Computed values

Formula; Symmetry; Case; Theory; Remark; Result
bare Ta(110); -; "I atom (bonded to 4 Ta of the surface; one of 2 alike) of reacted SiH2I2 (split into SiH (on Ta), H (on Ta) and 2 × I (on Ta)), coverage 0.81 per nm²"; r2SCAN on r2SCAN+rVV10 geometries; other products may be lower; "net Bader charge of the iodine atom in the ground state -0.56 e; final-state partial charge on I from Bader analysis, including the charge of the core hole -0.15 e; increase in the adsorbate's Bader electron population with the core hole (an overestimate of the charge transfer) 0.63"
IrAl; Pm-3m; I migration by the interstitial mechanism, at the highest saddle for diffusion in three dimensions, I next to 3 Al and 5 Ir, host Al displaced off the lattice sites; r2SCAN; the real crystal is probably full of vacancies, unlike this ideal one; "partial charge on iodine from Bader analysis -0.47 e; I Bader volume 18.9 Å³"
(101) surface of α-cristobalite SiO2 with a single-silanol density of 4.9 nm⁻²; -; "I atom (in I2Sb; bonded to Sb; one of 2 alike) of the adsorbed product of the step O-H* + SbI3 → O-SbI2* + HI, coverage 0.61 per nm²"; r2SCAN on r2SCAN+rVV10 geometries; the product may have lower forms; "net Bader charge of the iodine atom in the ground state -0.36 e; peak-to-peak variation of the initial-state iodine 3d5/2 shift among like atoms 0.10 eV"
bare Cu2O(111); -; I atom (bonded to Cu of the surface) of reacted SiH2I2 (split into H2ISi (on Cu and O) and I (on Cu)), coverage 0.81 per nm²; r2SCAN on r2SCAN+rVV10 geometries; "another termination may be more stable; the surface is metastable, as it has a lower form; includes a rearrangement of the slab; other products may be lower"; "net Bader charge of the iodine atom in the ground state -0.41 e; final-state partial charge on I from Bader analysis, including the charge of the core hole 0.13 e; increase in the adsorbate's Bader electron population with the core hole (an overestimate of the charge transfer) 0.39"